DFT results

| Crystal | Space group | Theory | Cell volume per atom [A^3/atom] |
|---|---|---|---|
| Y3C12P2 | P-3m1 | rev-vdW-DF2 | 12.6 |
| Cu3NiSiS5 | P1 | r2SCAN | 17.3 |
| Pd2Fe3SiSe12 | C2/c | r2SCAN | 22.7 |
| Sc2GeSe | R-3m | r2SCAN | 20.9 |